Q: What does DFT (r2SCAN) give for Zr2Pt2Ge (P4/mbm)?
A: The average Zr Bader charge is 1.81 e, the average Pt Bader charge is -1.62 e and the average Ge Bader charge is -0.38 e.

Task: estimate the r²SCAN+U+rVV10 result for V3SeBr7 (Cm).
Answer: average V Bader charge 1.57 e, average Se Bader charge -0.80 e and average Br Bader charge -0.56 e

Q: What does DFT (r2SCAN) give for KSO2Cl (P21)?
A: The average K Bader charge is 0.89 e, the average S Bader charge is 2.37 e, the average Cl Bader charge is -0.61 e and the average O Bader charge is -1.33 e.

Task: estimate the DFT (r2SCAN) result for Ca2Ir3PtGe4 (P-4m2).
Answer: average Ca Bader charge 1.44 e, average Ir Bader charge -1.15 e, average Pt Bader charge -0.84 e and average Ge Bader charge 0.35 e

Task: estimate the DFT (r2SCAN) result for La2MoMnSi2C (Cm).
Answer: average La Bader charge 1.53 e, average Mo Bader charge 0.38 e, average Mn Bader charge 0.44 e, average Si Bader charge -1.15 e and average C Bader charge -1.60 e

Task: estimate the DFT (r2SCAN) result for BaPtCu (P-6m2).
Answer: average Ba Bader charge 1.30 e, average Pt Bader charge -1.16 e and average Cu Bader charge -0.14 e

Q: What does DFT (r2SCAN) give for FePd15Bi4 (P4/mmm)?
A: The average Fe Bader charge is 0.82 e, the average Pd Bader charge is -0.23 e and the average Bi Bader charge is 0.66 e.

Q: What does DFT (r2SCAN) give for Mn2ScZrS6 (R3)?
A: The average Mn Bader charge is 1.33 e, the average Sc Bader charge is 1.89 e, the average Zr Bader charge is 2.23 e and the average S Bader charge is -1.13 e.

Task: estimate the DFT (r2SCAN) result for VCuZn3 (C2/m).
Answer: average V Bader charge 0.62 e, average Cu Bader charge -0.31 e and average Zn Bader charge -0.11 e

Q: What does r²SCAN+rVV10 give for K2ScNpSe4 (P2/m)?
A: The average K Bader charge is 0.79 e, the average Sc Bader charge is 1.83 e, the average Np Bader charge is 1.79 e and the average Se Bader charge is -1.30 e.

Q: What does DFT (r2SCAN) give for Ti13Sn3 (Amm2)?
A: The average Ti Bader charge is 0.40 e and the average Sn Bader charge is -1.75 e.

Task: estimate the DFT (r2SCAN) result for CaFe4As12 (Im-3).
Answer: average Ca Bader charge 1.42 e, average Fe Bader charge 0.30 e and average As Bader charge -0.22 e